Task: estimate the r2SCAN+rVV10 result for a tetragonal CsPb(001) slab (I4_1/acd).
Answer: surface energy 0.31 J/m²

Task: estimate the r2SCAN result for a monoclinic Mg3Zn7F20(001) slab (P2/m).
Answer: surface energy 0.65 J/m²

Q: What does r2SCAN give for the (10-11) surface of LaNi2Ru3 (P6/mmm)?
A: The surface energy is 1.97 J/m².

Task: estimate the r2SCAN+rVV10 result for trigonal In2Al2Si11C11O6 (P3m1).
Answer: net moment 0.00 μB per atom

Q: What does HSE06 give for tetragonal SrY2Te4 (I-42d)?
A: The theoretical band gap is 1.90 eV.

Q: What does r2SCAN give for orthorhombic Li7Ti16N24 (Pmmm)?
A: The density is 4.29 g/cm³, the energy above competing phases is 48 meV/atom, the cohesive energy is 5.85 eV/atom and the states at Fermi level is 0.13 per eV per atom.

Task: estimate the r2SCAN result for a B1 tantalum carbide(100) slab.
Answer: adsorption energy of whole H2O in r2SCAN -0.63 eV

Q: What does r2SCAN give for tetragonal TiNi5Pt5ZnAl8 (I-4)?
A: The volume is 13.3 Å³ per atom.